{"compound": "cubic Sc3CuO (scandium copper oxide)", "space_group": "#221", "method": "GGA-PBEsol", "formation energy [eV/atom]": -1.33}
{"compound": "tetragonal CuInSiTe4", "space_group": "#82", "method": "AM05", "formation energy [eV/atom]": -0.10}
{"compound": "trigonal VTa4TiC6 (vanadium tantalum titanium carbide)", "space_group": "#164", "method": "LDA", "remark": "doubtful: it includes the strain energy of another functional's geometry", "formation energy [eV/atom]": -0.69}
{"compound": "tetragonal TaW5Ti2 intermetallic", "space_group": "#139", "method": "r2SCAN+SOC", "formation energy [eV/atom]": 0.00}
{"compound": "rhombohedral Hf2W3Pt intermetallic", "space_group": "#166", "method": "HSE", "formation energy [eV/atom]": -0.27}
{"compound": "cubic HfTiMoPd intermetallic", "space_group": "#216", "method": "HSE", "formation energy [eV/atom]": -0.41}
{"compound": "AgCuHgSnSe4", "space_group": "I-4", "method": "HSE", "remark": "doubtful: it includes the strain energy of another functional's geometry", "formation energy [eV/atom]": -0.36}
{"compound": "orthorhombic ordered CaZnSi0.25Ge0.75", "space_group": "#44", "method": "r²SCAN", "formation energy [eV/atom]": -0.60}
{"compound": "monoclinic Sr2PdIn3 intermetallic", "space_group": "#8", "method": "LDA", "remark": "doubtful: it includes the strain energy of another functional's geometry", "formation energy [eV/atom]": -0.58}
{"compound": "orthorhombic CaAu2 intermetallic", "space_group": "#74", "method": "OFR2", "remark": "doubtful: it includes the strain energy of another functional's geometry", "formation energy [eV/atom]": -0.70}
{"compound": "monoclinic Lu6P3TeSe2", "space_group": "#12", "method": "r²SCAN", "formation energy [eV/atom]": -1.82}
{"compound": "NbVRu", "space_group": "I4mm", "method": "r²SCAN", "formation energy [eV/atom]": -0.26}
{"compound": "cubic IrAl3 intermetallic", "space_group": "#223", "method": "rVV10", "formation energy [eV/atom]": -0.60}
{"compound": "orthorhombic ordered Cd0.25Zn0.75S", "space_group": "#25", "method": "GGA-PBEsol", "formation energy [eV/atom]": -0.77}
{"compound": "monoclinic Ga3Al2AsN2P2", "space_group": "#8", "method": "GGA-PBEsol", "formation energy [eV/atom]": -0.44}
{"compound": "trigonal Al4B2As3Sb3", "space_group": "#156", "method": "r2SCAN+SOC", "formation energy [eV/atom]": 0.08}
{"compound": "tetragonal Cs2MoOCl5", "space_group": "#107", "method": "r²SCAN", "formation energy [eV/atom]": -1.89}
{"compound": "tetragonal LaRh2Ge2 (lanthanum rhodium germanide)", "space_group": "#139", "method": "r²SCAN", "formation energy [eV/atom]": -0.97}
{"compound": "TiTa2Ru", "space_group": "Immm", "method": "GGA-PBEsol", "formation energy [eV/atom]": -0.32}
{"compound": "tetragonal CuPt4Al5 intermetallic", "space_group": "#83", "method": "TM", "formation energy [eV/atom]": -0.77}
{"compound": "triclinic Mg2Hg4Se3S3", "space_group": "#1", "method": "PET-OMAD-S (machine-learned potential)", "formation energy [eV/atom]": -0.57}
{"compound": "orthorhombic LiInMn2Sn2 intermetallic", "space_group": "#74", "method": "rev-vdW-DF2", "remark": "doubtful: it includes the strain energy of another functional's geometry", "formation energy [eV/atom]": 0.09}
{"compound": "orthorhombic scandium aluminate (ScAlO3)", "space_group": "#26", "method": "r2SCAN+rVV10", "formation energy [eV/atom]": -3.53}
{"compound": "trigonal Sr2GeN2F2", "space_group": "#164", "method": "r2SCAN+D3(BJ)", "formation energy [eV/atom]": -1.99}